Relaxed structures from a DFT study of interstitial H near the interface of amorphous Al2O3 on monolayer WSe2

They can include metastable forms and reference structures, such as a clean host or a free molecule. Learned potentials proposed many of the starting structures, and made any amorphous part.

A periodic cell (Al128H17O200Se64W32, charge +1), relaxed in HSE06+D3(BJ):
441
Lattice="13.1978 11.4296 0 -13.1978 11.4296 0 0 0 19.3007" pbc="T T T"
Se 0.658 0.822 1.649
Se 2.295 3.682 1.625
Se -5.926 6.526 1.621
Se 0.635 6.539 1.649
Se 3.952 6.523 1.592
Se 7.263 6.528 1.608
Se -7.586 9.402 1.597
Se -4.282 9.406 1.629
Se -1.003 9.415 1.641
Se 2.289 9.401 1.603
Se 5.601 9.405 1.585
Se 8.909 9.408 1.61
Se -9.243 12.261 1.612
Se -5.935 12.266 1.636
Se 3.948 12.261 1.609
Se 7.261 12.271 1.62
Se -7.591 15.107 1.625
Se 2.291 15.102 1.619
Se 5.609 15.104 1.627
Se 3.956 17.947 1.587
Se 0.633 17.965 1.63
Se -1.006 20.843 1.621
Se 2.295 20.829 1.591
Se -1.014 3.721 1.701
Se -2.637 6.565 1.718
Se -2.643 12.272 1.66
Se 0.655 12.252 1.652
Se 10.554 12.276 1.654
Se -4.298 15.126 1.661
Se -1.017 15.147 1.697
Se 8.902 15.125 1.67
Se -2.651 17.988 1.658
W -9.247 8.43 3.228
W 3.953 8.435 3.233
W 7.244 8.444 3.243
W -2.655 2.741 3.326
W 0.662 2.739 3.303
W -4.307 5.592 3.321
W -0.99 5.602 3.344
W 2.314 5.587 3.271
W 5.602 5.59 3.264
W -5.948 8.441 3.259
W -2.645 8.478 3.315
W 0.653 8.457 3.281
W -10.878 11.295 3.264
W -7.598 11.305 3.267
W -4.301 11.302 3.293
W -0.99 11.308 3.305
W 2.315 11.301 3.27
W 5.601 11.306 3.255
W 8.891 11.303 3.28
W 12.206 11.302 3.293
W -9.249 14.161 3.276
W -5.948 14.168 3.296
W -2.66 14.172 3.322
W 0.659 14.168 3.303
W 3.945 14.16 3.275
W 7.251 14.16 3.298
W -4.302 17.03 3.301
W -1.009 17.041 3.318
W 2.311 17.01 3.258
W 5.603 17.019 3.266
W -2.649 19.892 3.287
W 0.653 19.886 3.26
Se 0.678 0.82 4.917
Se 2.317 3.692 4.944
Se 3.962 6.546 4.908
Se -5.97 6.556 4.937
Se 0.689 6.554 4.938
Se 7.233 6.562 4.922
Se -7.619 9.385 4.893
Se -4.329 9.394 4.931
Se 2.333 9.386 4.903
Se 5.585 9.391 4.886
Se 8.87 9.387 4.908
Se 7.237 12.244 4.932
Se 10.54 12.241 4.944
Se -9.24 12.252 4.925
Se -5.96 12.254 4.936
Se 0.679 12.257 4.934
Se 3.963 12.253 4.923
Se -7.606 15.123 4.933
Se 2.313 15.123 4.942
Se 5.589 15.118 4.932
Se 0.678 17.981 4.91
Se 3.953 17.97 4.901
Se -0.986 20.83 4.935
Se 2.328 20.807 4.892
Se -0.986 3.68 4.979
Se -2.655 6.57 4.972
Se -0.979 9.412 4.957
Se -2.655 12.252 4.954
Se -4.315 15.126 4.966
Se -0.993 15.125 4.967
Se 8.884 15.112 4.975
Se -2.66 18.003 4.956
H -11.608 11.229 7.024
H 1.265 18.822 6.964
H 1.365 7.386 7.058
H 1.77 10.99 7.139
H -3.69 6.25 7.427
H -3.611 17.685 7.449
O -11.774 10.6 7.734
O -0.841 12.007 7.711
O 12.33 12.07 7.667
H -5.743 8.514 7.828
H 7.442 8.468 7.768
O 6.97 9.314 7.81
O -3.486 10.269 7.803
O 9.714 10.273 7.754
O 1.387 2.304 7.889
O -3.783 5.455 7.948
O -6.229 9.349 7.872
O 1.491 10.469 7.893
O 1.41 13.622 7.928
O -3.712 16.876 7.948
O 1.262 19.078 7.9
O 1.315 7.546 8.011
Al 10.614 11.843 8.001
O 4.231 7.479 8.125
Al -2.553 11.818 8.066
O 4.199 18.901 8.072
O -6.403 6.1 8.172
O 6.894 6.144 8.171
O -4.062 12.58 8.238
O 9.085 12.571 8.159
O 6.588 11.818 8.325
O -6.549 11.908 8.32
O -6.078 14.845 8.32
O 7.092 14.792 8.261
Al -0.237 2.223 8.444
O -1.55 3.284 8.352
O -1.211 6.042 8.361
O -1.062 8.974 8.397
Al -5.146 10.905 8.409
Al 8.03 10.867 8.362
O 4.267 13.286 8.388
O -8.883 13.406 8.351
O -1.497 14.693 8.356
O -1.156 17.462 8.368
O -1.081 20.427 8.408
O 4.428 4.739 8.532
Al -7.91 8.911 8.457
Al 5.321 8.909 8.503
O -8.948 10.336 8.529
Al -0.215 13.597 8.461
O 4.383 16.074 8.52
O 4.197 10.239 8.643
Al -0.182 10.559 8.636
Al -0.231 22.035 8.572
Al 5.391 14.635 8.655
Al -7.774 14.743 8.686
Al -2.312 4.771 8.838
Al -5.298 4.946 8.794
Al -0.339 7.393 8.768
Al -2.252 16.183 8.842
Al -5.221 16.415 8.828
Al -0.335 18.849 8.754
Al 5.389 6.311 8.92
Al -8.128 11.876 8.945
Al 5.294 17.694 8.931
Al 2.669 18.805 8.926
Al 2.739 7.283 9.041
Al 5.029 11.777 9.007
Al -10.569 13.506 9.005
Al -2.625 9.451 9.098
Al 10.537 9.487 9.097
Al 2.608 13.363 9.088
Al -4.891 13.795 9.109
Al 8.295 13.773 9.081
Al -10.762 10.377 9.213
O -3.884 3.722 9.545
Al 2.445 10.207 9.451
O 11.345 11.081 9.627
O -3.838 15.156 9.555
O -1.841 11.034 9.677
O 2.255 17.312 9.743
O -7.373 7.955 9.819
O 2.332 5.801 9.879
O 5.918 8.004 9.851
O -10.469 11.963 9.925
O -3.412 19.617 9.905
O -3.447 8.23 9.954
O 2.823 20.208 10.015
O 0.733 21.6 9.988
O 0.708 10.081 10.092
O 8.444 10.442 10.082
O -4.785 10.522 10.146
O 2.715 11.855 10.055
Al 3.452 16.01 10.078
O -0.034 1.781 10.209
Al 3.654 4.593 10.191
O -0.054 13.158 10.238
O 2.839 8.573 10.264
O 2.522 3.172 10.423
O 2.435 14.581 10.403
O 5.432 14.594 10.44
O 0.122 7.415 10.507
O -7.871 14.821 10.518
O 0.204 18.866 10.486
O -5.648 4.982 10.63
O 7.814 13.082 10.591
O -5.432 13.203 10.643
O -2.593 5.535 10.684
O 4.932 5.9 10.667
O -8.09 12.12 10.689
O -5.56 16.461 10.67
O -2.517 16.947 10.68
O 4.738 17.168 10.676
O 5.114 11.924 10.753
Al 1.037 5.991 11.122
Al 8.571 8.946 11.145
Al 11.973 12.188 11.12
Al 1.107 17.401 11.132
Al -3.998 4.462 11.245
Al -4.603 9.026 11.184
Al -1.249 12.143 11.16
O 0.084 4.493 11.3
Al -3.927 15.882 11.258
O 0.125 15.915 11.306
Al -2.472 18.694 11.294
Al -0.011 20.682 11.318
Al -2.584 7.254 11.365
Al -0.048 9.187 11.423
Al 8.63 11.669 11.431
Al 6.221 13.129 11.438
Al 0.931 2.795 11.505
Al 5.756 7.667 11.529
Al -7.375 7.902 11.514
Al -4.622 11.764 11.466
Al -7.023 13.271 11.525
Al 0.873 14.193 11.516
Al 5.996 15.99 11.482
Al -9.683 12.19 11.578
Al -7.132 16.185 11.58
Al 3.532 11.895 11.697
O -2.948 12.389 11.676
O 10.277 12.378 11.656
O -1.705 20.308 11.679
O -1.773 8.841 11.757
Al -10.25 8.978 11.759
O 6.941 8.907 12.027
O -6.26 9.092 12.006
O -4.058 18.898 12.032
O -4.218 7.474 12.051
Al 2.89 8.381 12.081
O -2.784 3.515 12.188
Al -1.482 4.746 12.183
O -2.711 14.929 12.179
Al -1.43 16.179 12.182
O -0.529 22.297 12.204
O -8.959 7.964 12.252
O -9.615 10.523 12.321
O -0.622 10.817 12.284
O 2.115 6.391 12.448
O 3.561 10.219 12.414
O 2.401 17.335 12.365
O -6.965 6.431 12.497
O 9.136 10.099 12.463
O 7.113 11.798 12.521
O -11.335 12.556 12.469
O 1.338 20.282 12.455
O -0.629 1.889 12.622
O 6.472 6.339 12.644
O 1.242 8.854 12.612
O -4.097 10.131 12.557
O -6.122 11.915 12.556
O 1.844 12.316 12.573
O -0.622 13.274 12.643
O 6.637 14.578 12.583
O -6.58 14.727 12.648
O -1.448 17.934 12.643
O -1.585 6.483 12.704
O 4.433 7.757 12.696
O 4.493 15.848 12.738
Al 4.271 17.667 12.68
O 4.265 13.168 12.828
O -8.877 13.364 12.781
O 1.833 3.553 13.037
O 4.517 4.778 13.037
O -4.591 5.113 13.057
Al -5.315 6.724 13.148
Al -2.333 10.038 13.113
Al 10.872 10.028 13.052
O 1.77 14.774 13.077
O -4.43 16.546 13.12
Al -2.572 13.381 13.232
Al 10.606 13.372 13.21
Al -5.077 18.181 13.169
Al 0.319 0.56 13.444
Al 0.291 11.912 13.496
Al 7.326 9.647 13.619
Al -5.811 9.704 13.631
Al 2.663 5.181 13.685
O -0.956 4.316 13.825
Al 5.058 6.428 13.834
O 8.754 13.61 13.763
O -4.434 13.665 13.774
Al 5.216 14.508 13.816
Al 7.921 15.146 13.808
O -0.921 15.746 13.832
Al 2.782 16.181 13.799
Al 2.712 13.272 13.875
Al -10.439 13.43 13.877
Al -7.985 14.659 13.904
Al -5.22 15.222 13.896
Al -9.215 10.428 14.04
O 10.876 11.527 14.039
Al 3.933 10.318 14.121
O -2.352 11.559 14.074
Al 7.538 12.406 14.097
Al -5.662 12.479 14.138
Al 1.208 20.445 14.198
Al -1.409 7.104 14.321
Al 1.158 8.994 14.34
Al -1.351 18.539 14.27
O -2.186 20.147 14.344
Al 0.517 3.599 14.351
O -5.465 8.009 14.393
O 7.861 8.027 14.361
O -2.225 8.729 14.428
Al 0.5 14.97 14.417
O 3.909 17.537 14.433
O -7.585 9.924 14.452
O 5.58 9.938 14.623
O 0.544 22.023 14.632
O -10.29 9.137 14.716
O 1.01 1.912 14.806
O 3.593 6.226 14.829
O 0.472 10.561 14.753
O -5.288 10.935 14.818
O 7.942 10.857 14.776
O -9.811 11.896 14.817
O -6.633 15.747 14.84
O 6.539 15.695 14.764
O 2.863 9.082 14.881
O 3.332 11.841 14.886
O 6.154 13.196 14.881
O 0.951 13.273 14.881
O 3.64 14.681 14.857
O 0.271 19.115 14.88
O -2.188 2.343 14.953
O 1.448 4.958 15.012
O 0.192 7.664 14.986
O -7.018 13.231 14.975
O -2.159 13.795 14.985
O -9.494 14.613 14.953
O 1.507 16.344 15.021
Al -1.956 4.073 15.315
Al -1.943 15.54 15.313
O -2.065 17.416 15.435
O -2.098 5.966 15.492
O 5.895 6.838 15.523
Al -2.523 12.137 15.747
Al 10.71 12.117 15.72
O -3.743 4.177 15.915
O -3.744 15.655 15.884
Al 7.62 7.659 16.114
Al 4.402 17.921 16.055
Al -2.586 20.415 16.086
O -0.361 3.645 16.209
O -7.491 7.687 16.19
Al -5.557 7.754 16.2
Al -2.599 8.997 16.174
Al -7.509 9.459 16.171
O -0.314 15.079 16.225
Al 4.38 6.426 16.363
Al 5.795 10.165 16.397
O 8.996 12.646 16.376
O -4.217 12.705 16.378
Al -10.227 8.872 16.52
O -3.234 10.544 16.545
O 9.979 10.514 16.518
Al 8.282 10.938 16.518
Al -4.925 10.985 16.549
O 12.345 12.029 16.501
Al 6.655 16.09 16.452
Al -6.582 16.25 16.516
O -3.737 19.176 16.497
Al 0.252 22.065 16.469
Al -3.567 5.932 16.606
O -5.461 6.01 16.636
O -3.758 7.749 16.592
Al 0.217 10.602 16.578
Al -9.873 11.859 16.585
O -0.93 11.981 16.578
Al 3.239 11.966 16.645
Al 0.44 1.927 16.661
Al 3.626 3.43 16.699
Al 0.917 4.834 16.683
Al 3.049 8.985 16.691
Al 6.118 13.2 16.652
Al -7.069 13.311 16.728
Al 0.304 13.3 16.665
Al 3.674 14.978 16.652
Al 0.968 16.319 16.706
Al -3.484 17.404 16.653
Al 0.242 19.28 16.719
Al 0.218 7.824 16.809
O 7.208 9.236 16.822
O -5.88 9.442 16.845
O -9.036 10.205 16.844
O 4.897 16.311 16.8
O -0.995 20.544 16.818
O -1.019 9.089 16.95
O -5.356 17.442 16.894
O 3.153 18.68 16.933
O 1.357 20.686 16.949
O 4.818 4.775 16.99
O 1.364 9.204 17.037
O 4.101 10.408 16.981
O -11.576 11.939 17.017
Al -4.207 14.33 16.996
Al 9.015 14.257 16.998
O 6.632 11.6 17.062
O 1.54 11.966 17.106
O 4.364 13.355 17.079
O -8.82 13.256 17.157
O 7.183 14.543 17.205
O -6.014 14.657 17.236
O 1.985 3.512 17.253
O 3.788 7.633 17.368
O -6.405 11.822 17.426
O 2.121 15.159 17.351
O 0.286 17.727 17.412
O 0.551 6.299 17.471
O -2.611 16.95 18.106
H -1.692 17.244 18.102
O -2.925 2.826 18.21
O -2.976 5.428 18.162
O -2.946 14.354 18.205
H -1.316 2.359 18.326
H -6.679 11.505 18.291
O -0.323 2.201 18.385
H -2.795 3.777 18.427
O -0.376 13.66 18.398
H -1.368 13.853 18.354
H -2.743 15.309 18.366
H -2.697 6.086 18.797
H 0.037 2.895 18.946
H 0.023 14.357 18.93

A periodic cell (Al128H17O200Se64W32, net moment 1 μB), relaxed in HSE06+D3(BJ):
441
Lattice="13.1978 11.4296 0 -13.1978 11.4296 0 0 0 19.3007" pbc="T T T"
H -9.231 11.017 0.443
Se -9.229 12.204 1.455
Se 0.668 0.87 1.634
Se 2.332 3.716 1.644
Se -5.91 6.558 1.603
Se 0.66 6.58 1.641
Se 3.972 6.56 1.606
Se 7.278 6.568 1.614
Se -7.563 9.418 1.568
Se -4.263 9.441 1.602
Se 2.313 9.442 1.6
Se 5.62 9.444 1.589
Se 8.928 9.446 1.612
Se -0.983 9.453 1.625
Se -5.906 12.32 1.599
Se -2.622 12.313 1.646
Se 0.68 12.291 1.65
Se 3.969 12.302 1.61
Se 7.28 12.31 1.617
Se 10.572 12.312 1.647
Se -7.593 15.144 1.646
Se 2.313 15.145 1.62
Se 5.626 15.143 1.621
Se 0.651 18 1.633
Se 3.972 17.979 1.58
Se 2.3 20.846 1.58
Se -0.99 20.878 1.619
Se -4.277 3.736 1.656
Se -0.986 3.759 1.692
Se -2.623 6.598 1.664
Se -4.286 15.17 1.661
Se -0.994 15.187 1.688
Se -2.631 18.028 1.666
W -9.226 8.467 3.211
W -5.928 8.476 3.236
W 3.971 8.478 3.236
W 7.264 8.486 3.247
W -10.855 11.333 3.222
W -7.583 11.341 3.208
W -2.637 2.781 3.312
W 0.688 2.774 3.3
W -4.281 5.637 3.299
W 2.325 5.629 3.281
W 5.626 5.635 3.28
W -0.982 5.651 3.324
W -2.628 8.504 3.288
W 0.671 8.5 3.27
W -4.288 11.341 3.266
W -0.975 11.346 3.292
W 2.336 11.34 3.27
W 5.621 11.349 3.256
W 8.913 11.345 3.277
W 12.227 11.342 3.285
W -5.936 14.199 3.29
W -2.64 14.211 3.311
W 0.679 14.208 3.3
W 3.966 14.202 3.274
W 7.271 14.203 3.29
W -4.285 17.071 3.305
W -0.986 17.077 3.321
W 2.331 17.052 3.261
W 5.622 17.058 3.258
W -2.629 19.934 3.29
W 0.666 19.92 3.262
W -9.233 14.253 3.352
Se 0.709 0.85 4.907
Se -5.945 6.599 4.919
Se 0.689 6.603 4.93
Se 3.976 6.592 4.915
Se 7.259 6.61 4.932
Se -10.845 9.431 4.875
Se -7.597 9.439 4.86
Se -4.311 9.431 4.903
Se -0.971 9.448 4.937
Se 2.346 9.425 4.902
Se 5.604 9.435 4.888
Se 8.892 9.433 4.909
Se -9.215 12.284 4.888
Se -5.953 12.276 4.907
Se -2.647 12.286 4.936
Se 0.691 12.294 4.925
Se 3.982 12.295 4.924
Se 7.26 12.29 4.929
Se 10.564 12.287 4.937
Se 2.332 15.163 4.941
Se 5.613 15.161 4.928
Se 0.698 18.022 4.919
Se 3.977 18.018 4.897
Se -0.966 20.875 4.934
Se -4.292 3.729 4.959
Se -0.972 3.726 4.962
Se 2.309 3.752 4.982
Se -2.641 6.611 4.957
Se -7.563 15.178 4.968
Se -4.297 15.156 4.958
Se -0.976 15.158 4.964
Se -2.639 18.041 4.958
H 1.391 7.473 7.045
H 1.388 18.89 7.041
H -11.485 11.132 7.11
H 1.709 11.15 7.122
H -3.656 6.239 7.444
H -3.657 17.67 7.446
O -0.856 12.034 7.695
O 12.343 12.032 7.692
H -5.76 8.512 7.751
H 7.44 8.511 7.759
O -6.239 9.351 7.806
O 6.962 9.351 7.813
O -3.489 10.281 7.776
O 9.71 10.28 7.778
O -11.719 10.537 7.827
O 1.478 10.545 7.831
O 1.398 2.24 7.922
O -3.747 5.433 7.95
O 1.398 13.67 7.926
O 1.323 7.607 8
O -3.747 16.864 7.951
O 1.322 19.029 7.996
O 4.216 7.498 8.118
Al -2.57 11.838 8.058
Al 10.629 11.837 8.058
O 4.217 18.926 8.114
O -6.335 6.116 8.152
O 6.863 6.118 8.155
O -4.095 12.572 8.23
O 9.104 12.571 8.231
O -1.179 6.029 8.349
O -6.581 11.88 8.322
O 6.618 11.88 8.325
O -6.129 14.817 8.326
O 7.068 14.816 8.325
O -1.18 17.457 8.349
O -1.532 3.256 8.36
O -1.061 8.983 8.363
Al -5.166 10.888 8.381
Al 8.033 10.887 8.383
O -8.913 13.362 8.395
O 4.284 13.362 8.4
O -1.531 14.686 8.362
O -1.061 20.411 8.362
Al -0.228 2.185 8.462
O 4.388 4.725 8.53
Al -7.888 8.928 8.493
Al 5.31 8.929 8.497
Al -0.228 13.615 8.465
O 4.388 16.154 8.53
O -8.974 10.3 8.608
O 4.224 10.301 8.611
Al -0.195 10.576 8.602
Al -0.194 22.004 8.599
Al -0.332 7.402 8.741
Al -7.824 14.722 8.702
Al 5.374 14.721 8.705
Al -0.333 18.83 8.741
Al -2.279 4.754 8.838
Al -5.26 4.955 8.823
Al -2.28 16.184 8.84
Al -5.261 16.386 8.825
Al 5.357 6.299 8.898
Al 5.358 17.728 8.897
Al 2.728 7.324 9.048
Al -8.147 11.842 8.984
Al 5.052 11.842 8.988
Al 2.728 18.751 9.044
Al -2.628 9.457 9.066
Al 10.571 9.456 9.067
Al -10.587 13.444 9.073
Al 2.611 13.443 9.078
Al -4.941 13.767 9.114
Al 8.256 13.766 9.114
Al -10.749 10.281 9.364
Al 2.448 10.283 9.368
O -3.89 3.704 9.545
O -3.888 15.134 9.547
O -1.844 11.037 9.652
O 11.356 11.037 9.651
O -7.284 8.006 9.826
O 5.913 8.007 9.83
O 2.31 5.843 9.871
O -3.427 8.209 9.896
O 2.311 17.272 9.871
O -3.426 19.639 9.898
O 0.725 10.088 10.036
O -10.491 11.909 10.009
O 2.706 11.91 10.015
O 0.726 21.517 10.033
O -4.827 10.472 10.111
O 8.371 10.472 10.114
O -0.049 1.731 10.23
Al 3.6 4.604 10.189
O 2.879 8.673 10.208
O -0.048 13.161 10.233
Al 3.601 16.033 10.191
O 2.879 20.1 10.203
O 2.47 3.182 10.425
O 2.47 14.612 10.429
O 0.118 7.417 10.484
O -7.918 14.797 10.524
O 5.278 14.798 10.526
O 0.118 18.846 10.483
O 4.909 5.898 10.648
O -5.465 13.156 10.646
O 7.733 13.157 10.647
O 4.911 17.329 10.647
O -5.608 5.009 10.666
O -2.561 5.499 10.662
O -8.105 12.047 10.726
O 5.093 12.047 10.73
O -5.607 16.439 10.668
O -2.561 16.928 10.663
Al 1.006 5.964 11.128
Al -4.663 8.951 11.127
Al 8.534 8.952 11.13
Al 11.949 12.146 11.15
Al 1.007 17.393 11.128
Al -3.973 4.432 11.244
Al -1.249 12.146 11.152
Al -3.972 15.862 11.245
O 0.056 4.444 11.265
Al -2.508 7.245 11.293
O 0.056 15.873 11.268
Al -2.508 18.675 11.295
Al -0.019 9.201 11.382
Al -4.643 11.702 11.447
Al 8.555 11.702 11.448
Al -0.019 20.631 11.38
Al 0.902 2.781 11.497
Al -7.452 7.649 11.499
Al 5.745 7.65 11.502
Al -7.058 13.225 11.536
Al 6.142 13.224 11.539
Al 0.902 14.212 11.501
Al -7.186 16.16 11.579
Al 6.012 16.16 11.58
O -1.739 8.844 11.716
Al -9.685 12.03 11.653
Al 3.514 12.03 11.659
O -2.965 12.347 11.659
O 10.234 12.347 11.658
O -1.738 20.274 11.718
O -4.121 7.442 11.982
Al 2.99 8.667 11.997
O -6.296 8.91 12.016
O 6.902 8.91 12.019
O -4.121 18.872 11.984
Al 2.989 20.094 11.992
O -2.768 3.465 12.163
Al -1.479 4.708 12.174
O -0.572 10.823 12.243
O -2.768 14.895 12.165
Al -1.478 16.137 12.176
O -0.57 22.253 12.24
O -9.601 10.35 12.389
O 3.599 10.351 12.397
O 2.012 6.19 12.491
O 1.31 8.856 12.544
O -4.126 10.078 12.49
O 9.073 10.078 12.491
O -6.141 11.844 12.548
O 7.057 11.845 12.55
O -11.337 12.43 12.528
O 1.862 12.429 12.534
O 2.013 17.619 12.492
O 1.31 20.285 12.541
O -0.651 1.833 12.641
O -6.768 6.344 12.632
O 6.429 6.343 12.633
O -8.824 7.782 12.62
O 4.374 7.781 12.623
O -0.652 13.262 12.643
O -6.608 14.695 12.632
O 6.591 14.696 12.633
O -1.534 6.458 12.658
O -1.534 17.887 12.66
O -8.9 13.304 12.788
O 4.298 13.303 12.792
O 4.512 4.75 13.014
O 4.513 16.18 13.014
O 1.79 3.444 13.055
O -4.473 5.091 13.116
Al -2.365 9.994 13.07
Al 10.833 9.994 13.071
O 1.79 14.873 13.058
O -4.473 16.521 13.118
Al -5.111 6.73 13.153
Al -2.61 13.341 13.22
Al 10.588 13.342 13.218
Al -5.111 18.16 13.154
Al 0.314 0.498 13.463
Al 0.314 11.928 13.466
Al -5.825 9.644 13.593
Al 7.37 9.644 13.597
Al 2.634 5.093 13.706
Al 2.635 16.522 13.708
O -0.979 4.272 13.826
Al 4.993 6.449 13.791
O -4.474 13.619 13.775
O 8.725 13.619 13.773
O -0.979 15.701 13.829
Al 4.993 17.88 13.789
Al -10.464 13.384 13.872
Al 2.734 13.383 13.878
Al -8.008 14.625 13.898
Al 5.19 14.626 13.899
Al -5.266 15.176 13.865
Al 7.933 15.177 13.866
O -2.391 11.502 14.044
O 10.81 11.501 14.043
Al -9.249 10.377 14.114
Al 3.948 10.38 14.123
Al -5.695 12.419 14.129
Al 7.504 12.42 14.131
Al -1.388 7.064 14.283
O -5.307 8.024 14.338
O 7.89 8.023 14.341
Al 1.184 8.969 14.28
Al -1.389 18.493 14.285
Al 1.183 20.398 14.276
Al 0.485 3.542 14.364
O -2.217 8.684 14.371
Al 0.486 14.972 14.367
O -2.218 20.113 14.372
O -7.619 9.961 14.597
O 5.579 9.961 14.604
O 0.499 10.545 14.692
O 0.5 21.974 14.69
O 0.94 1.854 14.84
O 3.569 6.179 14.822
O -10.314 9.1 14.821
O 2.884 9.101 14.826
O -5.274 10.865 14.781
O 7.927 10.864 14.782
O -9.87 11.884 14.839
O 3.328 11.886 14.85
O 0.938 13.284 14.843
O -6.646 15.723 14.839
O 6.553 15.725 14.839
O 3.57 17.609 14.822
O 3.662 3.191 14.936
O 0.215 7.644 14.929
O -7.061 13.227 14.911
O 6.139 13.229 14.913
O 3.662 14.625 14.937
O 0.216 19.074 14.928
O -2.213 2.312 14.975
O 1.414 4.894 15.026
O -2.213 13.742 14.977
O 1.413 16.326 15.027
Al -1.98 4.055 15.316
Al -1.979 15.484 15.32
O -7.346 6.942 15.429
O 5.851 6.937 15.432
O -2.087 5.941 15.47
O -2.086 17.371 15.473
Al -2.556 12.071 15.723
Al 10.644 12.072 15.722
O -3.768 4.175 15.922
O -3.765 15.604 15.927
Al -5.626 7.635 16.073
Al 7.571 7.634 16.076
Al -2.624 8.94 16.11
Al -2.624 20.37 16.111
O -0.381 3.602 16.235
O -0.379 15.031 16.24
Al 4.409 6.428 16.327
Al 4.412 17.859 16.326
Al -7.42 10.154 16.368
Al 5.777 10.154 16.377
O -4.227 12.625 16.407
O 8.972 12.625 16.405
O -3.78 7.701 16.511
O -3.267 10.469 16.527
O 9.933 10.47 16.528
Al 0.206 10.569 16.514
Al -4.954 10.909 16.529
Al 8.245 10.909 16.529
O -0.948 11.938 16.525
O 12.253 11.94 16.524
Al -6.564 16.128 16.534
Al 6.637 16.127 16.535
O -3.779 19.131 16.513
Al 0.206 22 16.512
Al 0.277 1.844 16.635
Al -10.155 8.964 16.633
Al 3.042 8.965 16.639
Al -9.98 11.956 16.604
Al 3.219 11.957 16.618
Al 0.272 13.271 16.635
Al 3.635 3.486 16.693
Al 0.903 4.814 16.7
Al -3.534 5.929 16.66
Al 0.198 7.806 16.749
Al -7.106 13.196 16.68
Al 6.092 13.196 16.683
Al 3.638 14.919 16.695
Al 0.905 16.245 16.702
Al -3.533 17.358 16.663
Al 0.199 19.237 16.748
O -6.015 9.217 16.802
O 7.184 9.217 16.805
O -5.421 5.978 16.855
O -1.033 9.068 16.872
O -9.12 10.394 16.928
O 4.077 10.394 16.937
O -5.42 17.406 16.856
O -1.031 20.499 16.872
O 4.863 4.793 16.972
O 1.355 9.17 16.979
Al -4.217 14.248 17.006
Al 8.982 14.248 17.003
O 4.867 16.226 16.973
O 1.357 20.6 16.976
O -6.595 11.582 17.066
O 6.605 11.583 17.067
O -11.68 11.934 17.055
O 1.515 11.935 17.058
O -8.859 13.3 17.137
O 4.341 13.305 17.138
O -6.034 14.532 17.233
O 7.166 14.533 17.234
O 2.057 3.655 17.348
O 3.762 7.612 17.331
O 3.764 19.043 17.33
O 0.394 6.271 17.447
O 2.064 15.096 17.353
O 0.394 17.704 17.448
O -2.965 2.861 18.221
O -2.718 5.481 18.151
H -1.816 5.803 18.221
O -2.969 14.29 18.228
O -2.717 16.91 18.154
H -1.814 17.231 18.222
H -1.398 2.361 18.345
O -0.407 2.161 18.383
H -2.787 3.817 18.391
O -0.408 13.583 18.387
H -1.399 13.785 18.35
H -2.789 15.246 18.396
H -0.003 2.848 18.924
H -0.003 14.268 18.929
